1. Zn₆SSe₅ (Cm): r2SCAN m_e* 0.14 m0
2. ScPb₂NbO₆ (Pmm2): r2SCAN (remark: doubtful) m_e* 0.99 m0